Computed values

r²SCAN+rVV10 run on C7H6ClNS (P-1) finished: E_f = -0.06 eV/atom
r²SCAN+rVV10 run on CsAgNpSe3 (Cmcm) finished: E_f = -1.35 eV/atom
r²SCAN+rVV10 run on RbLaNb6Cl18 (R3) finished: E_f = -1.87 eV/atom
r²SCAN+rVV10 run on Hg2AsBr (Pmma) finished: E_f = -0.24 eV/atom
DFT (r2SCAN) run on Y2Mo3O12 (C2/c) finished: E_f = -2.73 eV/atom
DFT (r2SCAN) run on La2Ni4PtGe3 (P-4m2) finished: E_f = -0.66 eV/atom
r²SCAN+rVV10 run on Pb2InPuBr8 (P2/m) finished: E_f = -1.23 eV/atom
DFT (r2SCAN) run on Sc3Zr3NiTe2 (P-62m) finished: E_f = -0.66 eV/atom
DFT (r2SCAN) run on V6CrPt (Amm2) finished: E_f = -0.20 eV/atom
DFT (r2SCAN) run on LaCoRu (Imma) finished: E_f = -0.09 eV/atom
r²SCAN+rVV10 run on Tl2BaSn2S4 (C2/m) finished: E_f = -0.87 eV/atom
r²SCAN+rVV10 run on Ga2AlSb3 (I-4m2) finished: E_f = -0.21 eV/atom
r²SCAN+rVV10 run on beta-NaFeO2-type LiInSe2 finished: E_f = -1.03 eV/atom
DFT (r2SCAN) run on VO2F (P1) finished: E_f = -2.61 eV/atom
r²SCAN+rVV10 run on Cs2CeNp2Se6 (C2/m) finished: E_f = -1.83 eV/atom
r²SCAN+rVV10 run on CaIn6Bi2 (C2/m) finished: E_f = -0.17 eV/atom
r²SCAN+rVV10 run on C9H12N4O (P-1) finished: E_f = -0.12 eV/atom
DFT (r2SCAN) run on Ti3Ta (Pmm2) finished: E_f = 0.08 eV/atom
r²SCAN+rVV10 run on TlScTe2 (P63/mmc) finished: E_f = -1.08 eV/atom
DFT (r2SCAN) run on LaY9Si8 (P21) finished: E_f = -0.84 eV/atom
r²SCAN+U+rVV10 run on CsKVBr6 (Cm) finished: E_f = -1.37 eV/atom
DFT (r2SCAN) run on CsSbF6 (R-3) finished: E_f = -2.80 eV/atom
r²SCAN+rVV10 run on C16H12Br2CuN4 (P-1) finished: E_f = -0.04 eV/atom
DFT (r2SCAN) run on Ca12Zn6Ga (Im-3) finished: E_f = -0.19 eV/atom